DFT results

Compound, System, Theory, Remark, "Base-10 logarithm of the reaction rate in s⁻¹ per unoccupied site, starting from the gaseous reactant at 1 Torr and 25 °C", "Base-10 logarithm of the reaction rate in s⁻¹ per unoccupied site, starting from the gaseous reactant at 1 Torr and 250 °C", "Base-10 logarithm of the reaction rate in s⁻¹ per unoccupied site, starting from the gaseous reactant at 1 Torr and 600 °C", "log10 of the forward rate constant (s⁻¹) at 25 °C, starting from the adsorbed reactant", "log10 of the forward rate constant (s⁻¹) at 250 °C, starting from the adsorbed reactant", "log10 of the forward rate constant (s⁻¹) at 600 °C, starting from the adsorbed reactant"
(101) surface of α-cristobalite SiO₂ with a single-silanol density of 4.9 nm⁻², "etch step (*O)SiCl3 + HF(g) → *OH + SiCl3F(g) (HF breaking the last Si-O back bond; once the site has reacted with 2 HCl), 1.63 nm² cell", transition-state theory on rev-vdW-DF2//r²SCAN+rVV10, r2SCAN+rVV10 missed its lab check on barriers, -12.7, -6.3, -2.9, -12.3, -1.5, 4.3